| compound | symmetry | theory | result |
|---|---|---|---|
| Fe2ZnAl5 | Pnnm | r2SCAN | E_f -0.14 eV per atom |
| LiUN2 | P-3m1 | r2SCAN | volumetric mass density 7.80 g/cm3; E_hull (compound itself excluded from the hull) 128 meV atom⁻¹; cohesive energy 5.45 eV per atom |
| CuBe2AlSe4 | Cmc2_1 | HSE06 | computed minimum direct energy gap 2.96 eV; volumetric mass density 4.55 g/cm3 |
| Fe3CrO6 | P-1 | r2SCAN+U | E_f -1.87 eV per atom |